Compound	Symmetry	lab value	Functional	Shear elastic modulus [GPa]	Elastic modulus [GPa]
Tl2ThTe3	Fddd	-	r2SCAN+rVV10	16	41
AlPd₅Mn₂	Pbam, No. 55	-	r²SCAN	62	164
CsGaSe2-mC16	C2/c	-	r2SCAN+rVV10	8	21
CuCaN	P4₂/mmc, No. 131	-	r²SCAN	53	137
HgZrB₂O₆	R3̄, No. 148	-	r²SCAN	36	99
Ga₅Zn₃Ba₂	P4̄m2, No. 115	-	r2SCAN+rVV10	31	78
Al₅Sr₄SiAsO₁₂	I4̄, No. 82	-	r²SCAN	38	99
Al₂Ga₄Cu₆Hf	Immm, No. 71	-	PBEsol	73	185
SnMo6Se8	R-3	-	r²SCAN	23	61
ZnK₂GeO₄	Pca2₁, No. 29	-	r²SCAN	27	71
Co₂Ge₃SbO₁₂	Cmm2, No. 35	-	r2SCAN+U	126	321
Pt₁₂Mn₄B	Im3̄m, No. 229	-	r²SCAN	67	181
Pb₂O₃	P2₁/c, No. 14	-	r²SCAN	20	49
ZnSc5GaAl4O16	P2/m	-	r²SCAN	92	239
Ta2Re4Fe6Os	R-3m	-	r²SCAN	105	274
NiCo₃Ge₄	Pm, No. 6	-	r²SCAN	90	226
SnRh₂Sb₂	P6₃/mmc, No. 194	-	r2SCAN+rVV10	38	103
Nb₈Hf₈CsSi₁₆Sb₉Te₇	Cm, No. 8	-	r2SCAN+rVV10	30	74
LiMg2AlV4O8	I-42d	-	r2SCAN+U	114	281
AlFeB	Cmcm, No. 63	-	r²SCAN	108	269
SnTa₂ZrC₂	P3̄m1, No. 164	-	r²SCAN	117	285
GeO₂	C2/m, No. 12	GeO2 (amorphous): Young's modulus 43 GPa; GeO2 (amorphous, vitreous): shear modulus 18.1 GPa (298 K)	r²SCAN	67	159
Hf2ZrGe3	Pnma	-	r²SCAN	73	185
AgPtW	P4/nmm, No. 129	-	PBEsol	79	212